With PET-MAD-S 1.6 (machine-learned potential), we obtain for Ti6RuCu5 (Cmm2) a VRH shear modulus G of 54.53 GPa, a Young's modulus (Voigt–Reuss–Hill average) of 143.2 GPa, a Poisson's ratio from the Hill-averaged bulk and shear moduli of 0.313, a longitudinal sound speed in the polycrystalline material of 5.410 km s⁻¹, a S-wave velocity of the polycrystalline material of 2.822 km s⁻¹ and a Debye characteristic temperature from elastic data of 387.6 K.
With HSE06, we obtain for CsKO8Br2 (R-3m) a VRH shear modulus G of 4.13 GPa, a Young's modulus (Voigt–Reuss–Hill average) of 11.12 GPa, an elastic stiffness constant C11 of 18.18 GPa, an elastic stiffness constant C12 of 7.75 GPa, an elastic stiffness constant C13 of 10.19 GPa and an elastic stiffness constant C33 of 15.16 GPa.
With PET-OMAD-S (machine-learned potential), we obtain for Mo7W2Ir3Pt3Al9 (P1) a VRH shear modulus G of 80.47 GPa, a Young's modulus (Voigt–Reuss–Hill average) of 214.4 GPa, a max. Γ phonon freq. (computed cell) of 492.5 cm-1, an excess enthalpy over a mechanical mixture of P3 Mo3IrPtAl3 and P3 W3IrPtAl3 of -0.894 meV atom⁻¹, a Poisson's ratio from the Hill-averaged bulk and shear moduli of 0.333 and a longitudinal sound speed in the polycrystalline material of 5.299 km s⁻¹.
Calculations on CaTcF6 (Fm-3m) with SevenNet-l3i5 (machine-learned potential) yield a VRH shear modulus G of 23.46 GPa, a Young's modulus (Voigt–Reuss–Hill average) of 62.58 GPa, an elastic stiffness constant C11 of 146.9 GPa, an elastic stiffness constant C12 of 20.62 GPa, an elastic stiffness constant C44 of 10.30 GPa and a Poisson's ratio from the Hill-averaged bulk and shear moduli of 0.334.